| Compound | System | Theory | Remark | Isotropic ¹⁴N hyperfine coupling a [MHz] | Axial ¹⁴N hyperfine coupling b (A∥ = a + 2b) [MHz] | Quadrupole coupling eQVzz/h of ¹⁴N [MHz] | Net spin on the atom (in its Voronoi cell) [electrons] |
|---|---|---|---|---|---|---|---|
| w-AlN | Na-for-Al substitution (Na_Al), charge +2, spin 1, about C3v symmetry, nucleus: N with 4 Al at 1.86 to 1.90 Å, 2.86 Å from the atom with the most spin, mean of 6 alike | PBEsol on HSE06 geometries | the ground state is unsure; may be spin-contaminated | 1.01 | 1.68 | 0.19 | 0.064 |